Calculated properties

With r²SCAN, we obtain for orthorhombic perovskite SrNbO₃ an electric field gradient Vzz at Sr of 3.21 ×10²¹ V/m², a ηQ(Sr) of 0.57, an unsigned quadrupole coupling constant (QCC) of Sr of 23.6 MHz, a highest Sr NQR frequency of 3.83 MHz, an electric field gradient Vzz at Nb of -0.56 ×10²¹ V/m² and a ηQ(Nb) of 0.35.
Calculations on the Fe-Co-Rh-Ga compound FeCoRh₄Ga₂ (No. 123) with r²SCAN yield an electric field gradient Vzz at Fe of 0.27 ×10²¹ V/m², a ηQ(Fe) of 0.00, an electric field gradient Vzz at Rh of 1.09 ×10²¹ V/m² and a ηQ(Rh) of 0.72.
With r²SCAN, we obtain for SrNiGeN (No. 129) an electric field gradient Vzz at N of 2.25 ×10²¹ V/m², a ηQ(N) of 0.00, an unsigned quadrupole coupling constant (QCC) of N of 1.11 MHz and a highest N NQR frequency of 0.834 MHz.
Calculations on palladium antimonide (PdSb₃) (No. 204) with r2SCAN+rVV10 yield an electric field gradient Vzz at Pd of -0.71 ×10²¹ V/m², a ηQ(Pd) of 0.00, an unsigned quadrupole coupling constant (QCC) of Pd of 11.3 MHz, a highest Pd NQR frequency of 3.38 MHz, an electric field gradient Vzz at Sb of 8.00 ×10²¹ V/m² and a ηQ(Sb) of 0.82.
With r2SCAN+rVV10, we obtain for Cs2KAsCl6 (Fm-3m) an electric field gradient Vzz at Cs of 0.00 ×10²¹ V/m², an electric field gradient Vzz at K of 0.00 ×10²¹ V/m², an electric field gradient Vzz at As of 0.00 ×10²¹ V/m², an electric field gradient Vzz at Cl of 12.3 ×10²¹ V/m², a ηQ(Cl) of 0.00 and an unsigned quadrupole coupling constant (QCC) of Cl of 24.2 MHz.
Calculations on the Hf-Zr-Zn compound Hf₂ZrZn₃ (No. 123) with r²SCAN yield an electric field gradient Vzz at Hf of 0.85 ×10²¹ V/m², a ηQ(Hf) of 0.00, an unsigned quadrupole coupling constant (QCC) of Hf of 69.6 MHz, a highest Hf NQR frequency of 14.9 MHz, an electric field gradient Vzz at Zr of -0.59 ×10²¹ V/m² and a ηQ(Zr) of 0.00.
With r²SCAN, we obtain for the Zr-Mn-Ga compound Zr₃MnGa₃ (No. 12) an electric field gradient Vzz at Mn of -2.39 ×10²¹ V/m², a ηQ(Mn) of 0.37, an unsigned quadrupole coupling constant (QCC) of Mn of 19.1 MHz and a highest Mn NQR frequency of 5.58 MHz.
With r²SCAN, we obtain for the W-Cr-Ru compound WCr₄Ru (No. 216) an electric field gradient Vzz at W of 0.00 ×10²¹ V/m², an electric field gradient Vzz at Cr of -1.35 ×10²¹ V/m², a ηQ(Cr) of 0.00, an unsigned quadrupole coupling constant (QCC) of Cr of 4.89 MHz, a highest Cr NQR frequency of 2.45 MHz and an electric field gradient Vzz at Ru of 0.00 ×10²¹ V/m².
With r²SCAN, we obtain for gamma-TiAl (P4/mmm) an electric field gradient Vzz at Ti of 2.66 ×10²¹ V/m², a ηQ(Ti) of 0.00, an unsigned quadrupole coupling constant (QCC) of Ti of 15.9 MHz, a highest Ti NQR frequency of 3.40 MHz, an electric field gradient Vzz at Al of -2.43 ×10²¹ V/m² and a ηQ(Al) of 0.00.
With r2SCAN+rVV10, we obtain for barium lanthanum silver telluride (BaLaAgTe₃) (No. 11) an electric field gradient Vzz at La of -2.07 ×10²¹ V/m², a ηQ(La) of 0.59, an unsigned quadrupole coupling constant (QCC) of La of 10.3 MHz and a highest La NQR frequency of 2.13 MHz.
Calculations on lanthanum zinc silicide (La₁₂ZnSi₅) (No. 71) with r²SCAN yield an electric field gradient Vzz at Zn of -0.52 ×10²¹ V/m², a ηQ(Zn) of 0.44, an unsigned quadrupole coupling constant (QCC) of Zn of 1.53 MHz and a highest Zn NQR frequency of 0.444 MHz.
Calculations on the Ba-Ni-Ga compound BaNi₂Ga (No. 194) with r²SCAN yield an electric field gradient Vzz at Ba of -19.1 ×10²¹ V/m², a ηQ(Ba) of 0.00, an unsigned quadrupole coupling constant (QCC) of Ba of 109 MHz, a highest Ba NQR frequency of 54.4 MHz, an electric field gradient Vzz at Ni of 4.62 ×10²¹ V/m² and a ηQ(Ni) of 0.00.